Calculated properties

| Compound | System | Functional | Remark | log10 of the reaction probability at 250 °C |
|---|---|---|---|---|
| clean TiN(100) | reaction C4H7O* + H2O → butanal + OH* at a full inhibitor layer of butanal (bound by butanal → C4H7O* + ½ H2; 5.6 per nm²), 1.78 nm² cell, gas at 10 Pa | transition-state theory on rev-vdW-DF2//r2SCAN+rVV10 | r2SCAN+rVV10 missed its lab check on layers' densities and losses | -0.3 |
| amorphous HfO2 film surface with an areal OH density of 6.7/nm² | reaction [C6H5N]H* + Hf(NEtMe)4 → [C6H5N]Hf(NEtMe)3* + HNEtMe (Hf(NEtMe)4 = tetrakis(ethylmethylamido)hafnium) at a full inhibitor layer of aniline (bound by aniline + OH* → C6H6N* + H2O; 4.2 per nm²), less one molecule per cell,, 1.19 nm² cell, gas at 10 Pa | transition-state theory on rev-vdW-DF2//r2SCAN+rVV10 | not checked against measurements; one patch of a glass that a learned potential made; with estimated vibrations | -11.0 |
| rutile SnO2(110) with 4.7 nm⁻² terminal OH and 4.7 nm⁻² bridging OH | reaction O-H* + HfCp(NMe2)3 → O-Hf(C5H5)(NMe2)2* + HNMe2 (HfCp(NMe2)3 = (cyclopentadienyl)tris(dimethylamido)hafnium), 1.29 nm² cell, gas at 10 Pa | transition-state theory on HSE06-D3(BJ)//r2SCAN+rVV10 | r2SCAN+rVV10 missed its lab check on sticking probabilities; an upper limit; no saddle was found; sensitive to the slab's thickness | 0.0 |
| bare (111) face of copper | reaction [C4H9S]* + Cu(hfac)2 → hfac* + [C4H9S]Cu(hfac) (Cu(hfac)2 = bis(hexafluoroacetylacetonato)copper) at a full inhibitor layer of butanethiol (bound by BuSH → C4H9S* + ½ H2; 6.1 per nm²), less one molecule per cell,, 1.48 nm² cell, gas at 10 Pa | transition-state theory on r2SCAN+rVV10 | not checked against measurements; a surface atom is drawn up, over an unknown barrier; from a constrained structure, not a true saddle; with estimated vibrations | -17.9 |